Within HSE06 on r2SCAN geometries, an O atom (bonded to 2 In and 1 Ga; 3.85 Å from the defect) at an O vacancy holding one H (charge -1; as H on metal; the missing O was bonded to 1 In, 1 Ga and 1 Zn; nearest metals In at 2.2 Å, In at 2.6 Å, Ga at 3.3 Å, Zn at 3.6 Å and Ga at 3.8 Å) in amorphous 2:1:1 indium-gallium-zinc oxide (remark: such values missed their lab check; a learned potential made the glass; it may ionize in a larger cell; metals trap two of the electrons, and in HSE06 such forms are almost never as stable as charge +1; includes a lasting rearrangement of the glass) is found to have a ¹⁷O quadrupolar coupling constant C_Q of 5.04 MHz.
Bis(cyclopentadienyl)dimethylhafnium adsorbed on a full inhibitor layer of 3-hexyne (bound by hexyne → C6H9* + ½ H2; 3.4 per nm²), less one molecule per cell, on clean (110) facet of W (lateral cell area 1.48 nm², under 10 Pa of gas) was studied in transition-state theory on rev-vdW-DF2//r2SCAN+rVV10 (remark: not checked against measurements; with estimated vibrations), where its log10 of the equilibrium fractional coverage by the intact molecule at 250 °C, ignoring reactions equals -8.3.